With HSE06, we obtain for trigonal Bi$_4$SiTe$_7$(0001) surface (P$\bar{3}$m1) (outermost layer Te, subsurface Bi and Te, from the bulk band edges) an ionization potential (IP) of 5.12 eV.